compound & symmetry & case & functional & remark & result \\
\hline
Al$_2$FeRu & Fm$\bar{3}$m & lead at the aluminum position, on 1 of 16 sublattice sites & DFT (PBEsol) & doubtful & net spin moment of the cell 8.646 μB \\
BeCa$_2$N$_2$ & I4/mmm & oxygen at the nitrogen position, on 1 of 10 sublattice sites & mBJ & doubtful & net spin moment of the cell 0.000 μB; largest spin moment on one atom 0.000 μB \\
O$_6$PbSc$_2$Zr & R3 & iron at the scandium position (site 2 of 2), on 1 of 8 sublattice sites & r2SCAN+rVV10 & - & net spin moment of the cell 5 μB; largest spin moment on one atom 4.038 μB \\
open-framework Si (Si24) & Cmcm & Na substituting for Si (site 2 of 3), 1 in 36 & DFT (LDA) & - & net spin moment of the cell 0.984 μB; largest spin moment on one atom 0.306 μB \\
ilmenite-type CuO$_3$V & R$\bar{3}$ & zirconium at the copper position, on 1 of 8 sublattice sites & DFT (PBEsol) & - & net spin moment of the cell 3 μB; largest spin moment on one atom 0.800 μB \\
AgAlIn$_4$Te$_8$ & P$\bar{4}$2m & bismuth at the tellurium position (next to 1 Ag and 2 In), on 1 of 16 sublattice sites & DFT (r2SCAN) & doubtful & net spin moment of the cell 0.333 μB; largest spin moment on one atom 0.112 μB \\
KTaO3 & C2/m & Ge substituting for Ta, 1 in 6 & TASK & - & net spin moment of the cell 1 μB; largest spin moment on one atom 0.711 μB \\
CoGeLiZr & F$\bar{4}$3m & neutral cobalt vacancy, periodic cell with 32 atoms & r2SCAN+rVV10 & - & net spin moment of the cell 1 μB; largest spin moment on one atom 0.248 μB \\
perovskite YTiO3 & Pnma & Cl substituting for O (5-fold site), 1 in 24 & DFT (r2SCAN) & - & net spin moment of the cell 9 μB; largest spin moment on one atom 0.855 μB \\
8H-carborundum & - & selenium at the carbon position (site 4 of 4), Se doping level: 12.5% & DFT (PBEsol) & doubtful & net spin moment of the cell 0.162 μB; largest spin moment on one atom 0.065 μB \\
potassium triniobate & P2$_1$/m & zirconium at the niobium position (4-fold site), on 1 of 12 sublattice sites & DFT (PBEsol) & doubtful: it relaxed to a cell whose proportions differ from the given one's by over 8% & net spin moment of the cell 1 μB; largest spin moment on one atom 0.143 μB \\
Cl$_3$LiZn & Cmc2$_1$ & gallium at the zinc position, on 1 of 6 sublattice sites & r2SCAN+D4 & - & net spin moment of the cell 1 μB; largest spin moment on one atom 0.319 μB \\
BaClNSr & R3m & neutral strontium vacancy, periodic cell with 28 atoms & r2SCAN+D3(BJ) & - & net spin moment of the cell 2 μB; largest spin moment on one atom 0.611 μB \\
AlN$_3$SiSr & P2$_1$ & neutral aluminum on the strontium site, periodic cell with 48 atoms & GAM & - & net spin moment of the cell 1 μB; largest spin moment on one atom 0.189 μB \\
gahnite (zinc aluminate) & - & ruthenium at the aluminum position, on 1 of 8 sublattice sites & MGGAC & - & net spin moment of the cell 1.002 μB; largest spin moment on one atom 0.863 μB \\
calcium monoaluminate & P2$_1$/m & carbon at the oxygen position (site 3 of 4), C doping level: 6.25% & DFT (PBEsol) & - & net spin moment of the cell 2 μB; largest spin moment on one atom 1.032 μB \\
CoCrLi$_2$O$_4$ & P2/m & iron at the cobalt position, on 1 of 8 sublattice sites & DFT (r2SCAN) & - & net spin moment of the cell 27 μB; largest spin moment on one atom 3.930 μB \\
NaBaScSi2O7 & P21/m & N substituting for O (site 1 of 5), 1 in 14 & SCAN+rVV10 & - & net spin moment of the cell 1 μB; largest spin moment on one atom 0.557 μB \\
germanium(IV) selenide & Fdd2 & rhodium at the germanium position (site 2 of 2), on 1 of 12 sublattice sites & DFT (r2SCAN) & - & net spin moment of the cell 1 μB; largest spin moment on one atom 0.404 μB \\
MoNb$_2$Se$_8$W & P3m1 & vanadium at the niobium position (site 1 of 2), on 1 of 8 sublattice sites & hybrid DFT (HSE06) & - & net spin moment of the cell 0.017 μB; largest spin moment on one atom 1.748 μB \\
FeLa$_2$LiO$_6$ & R$\bar{3}$ & lead at the iron position, on 1 of 4 sublattice sites & r2SCAN+rVV10 & not the ground state & net spin moment of the cell 10 μB; largest spin moment on one atom 2.443 μB \\
BaCuLaS$_2$Se & Cmcm & phosphorus at the selenium position, on 1 of 6 sublattice sites & r2SCAN+D3(BJ)-ATM & - & net spin moment of the cell 1 μB; largest spin moment on one atom 0.220 μB \\
plutonium(IV) oxide & Fm$\bar{3}$m & neutral lithium interstitial, periodic cell with 24 atoms & v2-sregTM & - & net spin moment of the cell 33 μB; largest spin moment on one atom 4.316 μB \\
W3MoS2Se6 & P-6m2 & N substituting for S, 1 in 6 & rVV10 & doubtful & net spin moment of the cell 0.109 μB; largest spin moment on one atom 0.019 μB \\
NaO$_6$RuSr$_2$ & P2$_1$/c & neutral sodium on the ruthenium site, periodic cell with 40 atoms & DFT (PBEsol) & - & net spin moment of the cell 3 μB; largest spin moment on one atom 0.577 μB \\
indium(III) arsenate & Cmcm & neutral indium vacancy, periodic cell with 36 atoms & DFT (r2SCAN) & doubtful & net spin moment of the cell 1 μB \\
Ag$_2$CdGeS$_4$ & Pmn2$_1$ & bismuth at the germanium position, on 1 of 4 sublattice sites & SCAN+rVV10 & - & net spin moment of the cell 0.996 μB; largest spin moment on one atom 0.131 μB \\
LMP & Cmcm & neutral phosphorus vacancy, periodic cell with 28 atoms & mBEEF & not the ground state & net spin moment of the cell 15 μB; largest spin moment on one atom 3.652 μB \\
hexagonal Na₆CoSe₄ & P6₃mc, No. 186 & neutral Na vacancy (VNa) (16-fold site), 44-atom cell & DFT (PBEsol) & - & net spin moment of the cell 13 μB; largest spin moment on one atom 2.265 μB \\
CdPb$_3$SeTe$_3$ & Pmmm & neutral lead on the tellurium site (site 1 of 2), periodic cell with 32 atoms & DFT (r2SCAN) & doubtful: the moment doesn't fit the electron count, so bands are partly filled on this k-mesh & net spin moment of the cell 0.999 μB; largest spin moment on one atom 0.202 μB \\
anti-bixbyite trimagnesium dinitride & - & nickel at the magnesium position, on 1 of 24 sublattice sites & MS-PBEl & - & net spin moment of the cell 2.001 μB; largest spin moment on one atom 1.472 μB \\
delafossite silver indium oxide & - & zinc at the indium position, on 1 of 7 sublattice sites & DFT (r2SCAN) & doubtful & net spin moment of the cell 1 μB \\